Calculated properties

r2SCAN ΔSCF on r2SCAN+rVV10 geometries run on hydroxylated monoclinic HfO2(-111), with 2.3 terminal OH and 2.3 bridging OH per nm², surface Hf atom (bonded to 6 O, and to O of the adsorbate; 1.8 Å below the adsorbate-free surface's top heavy atom; one of 2 alike) beside reacted tBuCOOH (split into C5H9O2 (on Hf) and H (on O)), coverage 0.76 per nm² (remark: its lab check passed, but had no case like this; other products may be lower; less sure for a transition metal in a compound) finished: Hf 4f7/2 CLS relative to the substrate component = 0.11 eV, initial-state Hf 4f7/2 chemical shift referenced to the substrate signal = 0.04 eV, relaxation contribution to the Hf 4f7/2 chemical shift with respect to the substrate peak = 0.07 eV
RPBE//rev-vdW-DF2 run on the reaction Me-amd* + CH3OH* → HMe-amd* + CH3O* on Ni(111), HMe-amd: N,N'-dimethylacetamidine, Me-amd: N,N'-dimethylacetamidinate (remark: not checked against measurements) finished: energy of reaction with all species adsorbed separately = 0.16 eV